harmonic transition-state theory on rev-vdW-DF2 gives the reaction tmeda* → CH3N(CH2)CH2CH2N(CH3)CH3* + H* on Ni/Si-terminated NiSi(111) (tmeda: tetramethylethylenediamine) (remark: this method missed its lab check on barriers) a log10 of the forward rate constant in s⁻¹ (200 °C) of 0.1, a log10 of the forward rate constant in s⁻¹ (300 °C) of 2.5, a log10 of the forward rate constant in s⁻¹ (400 °C) of 4.3, a log10 of the backward rate constant in s⁻¹ (300 °C, per site at unit coverages) of -1.0 and a log10 of the reaction probability per collision from the gas (300 °C) of -2.6.

detailed balance with unit sticking on rev-vdW-DF2 predicts that CH2CHCHCO/Rh(111) (remark: this method missed its lab check on binding energies) has a log10 of the desorption rate constant in s⁻¹ (200 °C) of -12.0, a log10 of the desorption rate constant in s⁻¹ (300 °C) of -6.5 and a log10 of the desorption rate constant in s⁻¹ (400 °C) of -2.7.

ωB97M-V//r2SCAN+rVV10 gives the etch step (*Si)SiF3 + F2(g) → *SiF + SiF4(g) (F2 breaking the last Si-Si back bond; once the site has reacted with 2 HF) on Si(100)(2×1)-H, one H atop each dimer atom (1.18 nm² surface cell) (remark: not checked against measurements) a reaction energy (from the separated reactants to the separated products) of -8.07 eV.

CCSD(T)//PBE0-D3(BJ) predicts that the gas-phase reaction TeMe(iBu) → TeMe + iBu (remark: spin-orbit coupling is treated only roughly) has a bond dissociation enthalpy at 298 K of 220.2 kJ/mol.

r2SCAN+rVV10 predicts that the reaction Al-N + H2 → Al-H + H-N of one molecule with one Al-N bond in glassy AlN (at one 1.97 Å bond picked as typical, with the attacked Al bonded to 4 N, and the leaving N to 4 Al at angles of 89°, 107° and 112° to the bond, in the product) (remark: a learned potential made the glass; other bonds change too) has a distance from the attacked Al to the leaving N of 3.01 Å, a distance from the attacked Al to the molecule's attacking H of 1.66 Å, a distance from the molecule's attacking H to the transferred H of 3.14 Å and a distance from the leaving N to the transferred H of 1.03 Å.

RPBE//r2SCAN+rVV10 gives the ligand transfer F* + Al(CH3)3 → CH3* + AlF(CH3)2, which hands CH3 to a top Al atom (originally bonded to 6 F) on alpha-AlF3 (01-12), 6-fold coordinated site (1.92 nm² surface cell) (remark: r2SCAN+rVV10 missed its lab check on barriers; a higher saddle may lie on the way; a lower path may exist; much of the barrier may be the way back from a partly reacted state; the saddle may be that of another motion) an activation barrier (from the adsorbed state) of 1.41 eV, a transition-state energy (relative to the separated reactants) of 0.80 eV, a reverse barrier (from the adsorbed products) of 1.65 eV and an overall barrier (largest rise from any state to a later one, desorption included) of 1.41 eV.

B2GP-PLYP-D3(BJ)//ωB97X-D3(BJ) predicts that the gas-phase dissociation 4-NCC6H4NH2 → C7H5N2 (SMILES N#Cc1ccc([NH])cc1) + H (parent molecule: 4-aminobenzonitrile) (remark: not checked against measurements; spin-contaminated) has a bond dissociation energy at 0 K of 4.12 eV.

PBEsol gives CaTiO3 (perovskite, 8 f.u. cell, 1 Y in place of Ti, 1 F in place of O) (most favorable arrangement found, cell and ions relaxed, space group P1, referred to pseudo-cubic axes a ≤ b ≤ c) (remark: the same calculation in PBEsol on the r2SCAN+rVV10 structure missed its lab check) an optical permittivity along a of 5.51, an optical permittivity along b of 5.52 and an optical permittivity along c of 5.30.

CCSD(T)//ωB97X-D3(BJ) gives the Cl⁻ + Mg channel in DEA to gaseous MgCl (remark: not checked against measurements) a thermochemical threshold energy at 0 K of -0.33 eV.

PBEsol predicts that randomly placed Si atoms on Ti sites in TiSi2 in Fddd (6.2 per 100 lattice sites, or 19% of the Ti sites) (remark: many defects may have changed form on relaxing) has a density of 3.98 g/cm³ and a volume change from the perfect crystal with as many sites (uncertain by 0.5 points or more) of 1.4 %.

r2SCAN+rVV10 predicts that the reaction O-H* + MoCl5 → O-MoCl4* + HCl at a full inhibitor layer of (dimethylamino)trimethylsilane (bound by SiMe3(NMe2) + H* → SiC3H9* + C2H7N; 2.7 per nm²), less one molecule per cell, on a-Al2O3 (7.2 OH/nm²) (1.11 nm² supercell) (remark: not checked against measurements; one patch of a glass that a learned potential made; the slab has a lower form) has a transition-state energy (relative to the separated reactants) of -1.29 eV, an activation barrier (from the adsorbed state) of 0.15 eV, a shift of the transition-state energy by the inhibitor (inhibited less uninhibited surface, each at its best site) of 0.02 eV, a reaction energy (from the separated reactants to the adsorbed products) of -1.89 eV and a reaction energy (from the separated reactants to the separated products) of -1.45 eV.

r2SCAN+rVV10 predicts that the reaction [C5H6O2]H* + AlMe2(OiPr) → [C5H6O2]AlMe(OiPr)* + CH4 (AlMe2(OiPr) = isopropoxodimethylaluminium) at a full inhibitor layer of acetylacetone (enol) (bound by Hacac → C5H7O2* + ½ H2; 2.5 per nm²) on pristine Ru(0001) (1.57 nm² supercell) has a Bader charge of the reacting O atom at the transition state of -1.30 e, a Bader charge of the reacting H atom at the transition state of 0.49 e, a Bader charge of the reacting Al atom at the transition state of 2.48 e and a Bader charge of the reacting C atom at the transition state of -0.67 e.

transition-state theory on r2SCAN+rVV10 gives the reaction Ru(EtCp)(dmpd) → Ru(EtCp)* + dmpd* (Ru(EtCp)(dmpd) = (2,4-dimethylpentadienyl)(ethylcyclopentadienyl)ruthenium) at a full inhibitor layer of pyridine (bound by pyridine → C5H4N* + ½ H2; 4.5 per nm²), less one molecule per cell, on bare TiN(100) (1.78 nm² cell, gas at 10 Pa) (remark: not checked against measurements; a structure isn't fully relaxed; from a constrained structure, not a true saddle; its electronic state is in doubt; the final products' energy is unknown; with estimated vibrations) a log10 of the net rate per site in s⁻¹, ignoring competing reactions (150 °C) of -79.7, a log10 of the net rate per site in s⁻¹, ignoring competing reactions (250 °C) of -64.7 and a log10 of the net rate per site in s⁻¹, ignoring competing reactions (350 °C) of -54.6.

HSE06 on r2SCAN geometries predicts that F-43m SiGe with [Al_Ge] = 1.5×10²¹ cm⁻³ (6.25% of Ge sites) (ordered alloy, neutral dopants in a periodic supercell, undoped r2SCAN lattice parameters, without SOC) (remark: not checked against measurements) has a Fermi level below the valence band edge of 0.415 eV and a Fermi level below the conduction band edge of 1.410 eV.

HSE06 gives orthorhombic Pca2_1 ZrO2 with Y and Ce on 6.25% and 3.12% of the cation sites and compensating V_O on 1.56% of the O sites (zero external stress, one Zr29Y2CeO63 SQS supercell, one domain, index 1 for the long axis and 3 for the polar axis, pointing along P relative to fluorite) (remark: not checked against measurements) a piezoelectric constant e33 of -1.16 C/m², a piezoelectric constant e31 of -1.49 C/m², a piezoelectric constant e32 of -1.61 C/m², a piezoelectric constant e15 of -0.19 C/m² and a piezoelectric constant e24 of 0.65 C/m².

RPBE//rev-vdW-DF2 predicts that the Al(CH3)3* + IrF6* → Al(CH3)3F* + IrF5* step on the (110) surface of IrAl with mixed Al/Ir termination (remark: this method puts whole depositions too far uphill; a bond is so stretched that an adsorbate may be little more than its pieces; the surface itself rearranges) has a reaction energy (each species adsorbed separately) of -2.81 eV.

r2SCAN+rVV10 predicts that HCl on a GaN(0001) slab with 75% as many F as top Ga atoms (molecular adsorption, coverage 0.95 nm⁻²) (remark: the slab has an unscreened polarization field; at best metastable, as a reacted form is lower in r2SCAN+rVV10) has a deformation energy of the surface of 0.01 eV, a deformation energy of the adsorbate of 0.00 eV, an interaction energy of the deformed adsorbate and surface of -0.21 eV, a nonlocal dispersion term of the adsorption energy of -0.07 eV, a zero-point energy change on adsorption of 0.04 eV and a highest harmonic wavenumber of the adsorbate of 2865 cm-1.

HSE06 predicts that the Na_Zn–H_i center in zincite (ZnO) (lowest-energy configuration for each charge state) (remark: not checked against measurements) has a relaxation volume (charge 0) of 9.4 Å³, a slope of the formation energy with tensile biaxial strain in the (001) plane (charge 0) of -89 meV/%, a slope of the formation energy with tensile strain under uniaxial stress along [100] (charge 0, minimum over orientations) of -33 meV/% and a slope of the formation energy with tensile strain under uniaxial stress along [100] (charge 0, maximum over orientations) of -21 meV/%.

scalar-relativistic r2SCAN gives an isolated pair of neutral Be and Ir atoms (lowest electronic state found, spin-unrestricted) a net number of unpaired spins (0.15 Å apart) of 1, a net number of unpaired spins (0.2 Å apart) of 1, a net number of unpaired spins (0.25 Å apart) of 1, a net number of unpaired spins (0.3 Å apart) of 1, a net number of unpaired spins (0.35 Å apart) of 1 and a net number of unpaired spins (0.4 Å apart) of 1.

CCSD(T)//ωB97X-D3(BJ) predicts that the protonolysis reaction SiCl4(g) + N2H4(g) → SiCl3NHNH2(g) + HCl(g) (remark: the same calculation in ωB97M-V missed its lab check on activation energies) has an activation enthalpy at 298 K (from separated reactants, singlet path) of 59.7 kJ/mol.

r2SCAN-D4//PBE0-D3(BJ) predicts that the gas-phase reaction Al(allyl)3 → Al(allyl)2 + allyl (remark: not checked against measurements) has a bond dissociation enthalpy at 298 K of 228.7 kJ/mol.

HSE06 ΔSCF on r2SCAN+rVV10 geometries gives a surface O atom (bonded to O and 2 Ga; 2.4 Å below the adsorbate-free surface's top heavy atom; one of 2 alike) beside reacted XeF2 (split into Xe (on Zn) and 2 × F (on Ga)) on clean amorphous InGaZnO4 surface (surface coverage 0.86 nm⁻²) (remark: its lab check passed, but had no case like this; one small patch, and a learned potential made the glass; other products may be lower; less sure, as electrons probably drifted into a level that the hole pulls down) a core-level O 1s binding energy (from the vacuum level of the adsorbate-free surface, calibrated to one measured line) of 538.50 eV and a core-level O 1s binding-energy shift (relative to the substrate's own line) of 2.45 eV.

harmonic transition-state theory on RPBE//rev-vdW-DF2 predicts that SiCl2F* dissociation to SiCl2* + F* over the hexagonal MoSi2(10-11) surface with Si termination has a log10 of the forward rate constant in s⁻¹ (200 °C) of 11.5, a log10 of the forward rate constant in s⁻¹ (300 °C) of 11.7, a log10 of the forward rate constant in s⁻¹ (400 °C) of 11.8 and a log10 of the backward rate constant in s⁻¹ (300 °C, per site at unit coverages) of 9.4.

harmonic transition-state theory on rev-vdW-DF2 gives the conversion of Al(N(CH3)2)2 and TaBr5 into Al(N(CH3)2)2Br and TaBr4 (all adsorbed) on the aluminum-terminated (110) face of Al3Ta (remark: this method missed its lab check on barriers; only an estimate, as no saddle converged; further bonds break past the saddle) a log10 of the forward rate constant in s⁻¹ (200 °C, per site at unit coverages) of 11.3, a log10 of the forward rate constant in s⁻¹ (300 °C, per site at unit coverages) of 11.5, a log10 of the forward rate constant in s⁻¹ (400 °C, per site at unit coverages) of 11.6 and a log10 of the backward rate constant in s⁻¹ (300 °C, per site at unit coverages) of -2.8.

transition-state theory with Eckart tunneling on r2SCAN-D4//ωB97X-D3(BJ) gives the gas-phase protolysis Ir(C2H4)2Cp + N2H4 → Ir(NH2NH)(C2H4)2 + CpH (remark: the same calculation in ωB97M-V missed its lab check on rates) a log10 of the rate constant in cm³ molecule⁻¹ s⁻¹ (100 °C, high-pressure limit) of -30.1, a log10 of the rate constant in cm³ molecule⁻¹ s⁻¹ (200 °C, high-pressure limit) of -26.9, a log10 of the rate constant in cm³ molecule⁻¹ s⁻¹ (300 °C, high-pressure limit) of -24.8 and a log10 of the rate constant in cm³ molecule⁻¹ s⁻¹ (400 °C, high-pressure limit) of -23.3.

RPBE//r2SCAN+rVV10 predicts that the etch step (*O)3Si(OH) + H3PO4(g) → (*O)2Si(OH)(OPO(OH)2) + *OH (H3PO4 breaking the Si-O back bond) on a-SiO2 (4.1 OH/nm²) (Si site with initial Si-O bond lengths of 1.59, 1.62, 1.64 and 1.65 Å, cleavage of the 1.65 Å bond, 1.45 nm² surface cell) (remark: not checked against measurements; one patch of a glass that a learned potential made; one site of one small amorphous model; the surface is metastable, as it has a lower form) has an adsorption energy before reaction (negative if bound) of -0.28 eV, a reaction energy (from the separated reactants to the product) of -0.81 eV and a reaction energy (from the separated reactants to the product, at the best site found) of -0.85 eV.

HSE06 on r2SCAN geometries gives a Ga atom (neighbours O at 1.78, 1.84 and 1.88 Å; nearest metal In at 3.11 Å; 1.77 Å from the defect) at an O vacancy (charge +1; the missing O was bonded to 2 Ga and 1 Zn; nearest metals Ga at 1.8 Å, Ga at 1.8 Å, Zn at 2.1 Å, Ga at 2.9 Å and Zn at 3.5 Å) in amorphous InGaZnO_x (In/Ga/Zn molar ratio 1/3/2) (remark: not checked against measurements; a learned potential made the glass; this method's Ga and In couplings were 30 to 70% too small in two measured radicals; the isotropic part lacks core polarization; this form is never the stable one in HSE06) an isotropic ⁶⁹Ga hyperfine coupling of 483 MHz, a principal ⁶⁹Ga hyperfine value (smallest in size) of 439 MHz, a principal ⁶⁹Ga hyperfine value (middle in size) of 442 MHz and a principal ⁶⁹Ga hyperfine value (largest in size) of 567 MHz.

HSE06 (partly with r2SCAN force constants) + T-matrix and Boltzmann transport gives In on Ga's site in beta-Ga2O3 in C2/m (octahedral Ga site, neutral, 1e20 defects/cm³, averaged over directions) (remark: the same calculation in r2SCAN missed its lab check) a lattice thermal conductivity at 300 K (free paths limited by boundaries to 20 nm) of 5.33 W/(m K), a lattice thermal conductivity at 300 K (free paths limited by boundaries to 100 nm) of 8.36 W/(m K) and a lattice thermal conductivity at 300 K (free paths limited by boundaries to 1000 nm) of 12.4 W/(m K).

transition-state theory on optB88-vdW//r2SCAN+rVV10 predicts that the reaction [C11H19O2]* + HfCl4 → Cl* + [C11H19O2]HfCl3* at a full inhibitor layer of 2,2,6,6-tetramethyl-3,5-heptanedione (enol) (bound by Hthd → C11H19O2* + ½ H2; 1.3 per nm²) on bare W(110) (1.48 nm² cell, gas at 10 Pa) (remark: not checked against measurements; from a constrained structure, not a true saddle; the top may be a constrained point on the way into the layer; with estimated vibrations) has a log10 of the rate constant of the reaction from the adsorbed state in s⁻¹ (250 °C) of 3.5.

HSE06 on r2SCAN geometries predicts that an O atom (bonded to 3 In; 1.54 Å from the defect) at an O vacancy holding two H (charge +2; as one H on metal and a hydroxyl; the missing O was bonded to 3 In and 1 Ga; nearest metals In at 2.1 Å, Ga at 2.1 Å, In at 2.4 Å, In at 2.6 Å and In at 3.3 Å) in amorphous indium-gallium oxide (2:1 In:Ga) (remark: such values missed their lab check; a learned potential made the glass) has a quadrupole coupling C_Q of ¹⁷O of -3.06 MHz.

ωB97X-D3(BJ) gives gaseous [(AlMe2Cl)2]⁻ (doublet, rearranged, anion of: chlorodimethylaluminium dimer) a zero-point energy of 3.959 eV.

r2SCAN ΔSCF on r2SCAN+rVV10 geometries gives a Cl atom (in Cl3Hf; bonded to Hf, and to 2 La of the surface) of the adsorbed product of the step HfCl4 → HfCl3* + Cl* on pristine hexagonal La2O3(0001) (surface coverage 0.83 nm⁻²) (remark: not checked against measurements; the product may have lower forms; a little less sure, as it converged slowly) a core-level Cl 2p3/2 binding-energy shift (relative to Cl bonded to Hf in gaseous HfCl4) of -2.89 eV and a final-state (screening) part of the Cl 2p3/2 shift (relative to Cl bonded to Hf in gaseous HfCl4) of -1.24 eV.